{"compound": "SnZrHfSiO8", "space_group": "Pmmm", "system": "on the lattice of HfSnGeSiO8", "method": "PBEsol", "mean distance to the nearest neighbour [Å]": 1.922, "mean distance from the Zr site to its 6 nearest neighbours [Å]": 2.046}